Calculated properties

formula & space group & theory & atomic volume [Å³/atom] \\
\hline
Ta2NbAsB2 & Amm2, #38 & DFT-LDA & 13.9 \\